Calculated properties

orthorhombic Pb₃Zn₂Se₂Te₃ [Imm2] by GGA-PBEsol -> cell volume per atom 34.2 Å³/atom
CoCuAl2 [I4/mmm], +2% uniaxial strain along [110], other dimensions held by r²SCAN -> average distance from each atom to its closest neighbor 2.479 Å, distance from aluminum to the closest atom in its first coordination shell 2.468 Å, maximum first-shell bond length around aluminum 2.952 Å
triclinic C₆H₆AlIO₂ [P1̄], at 2 GPa by rVV10 (remark: doubtful) -> conduction-band effective mass 2.07 m0
tetragonal MoNi₃Cu₄ [P4̄m2] by GGA-PBEsol -> mass per unit volume 9.499 g cm⁻³, average distance from each atom to its closest neighbor 2.477 Å, lattice constant a 3.656 Å, lattice parameter c 6.882 Å, mean bond length between the Mo site and its 12 nearest neighbours 2.558 Å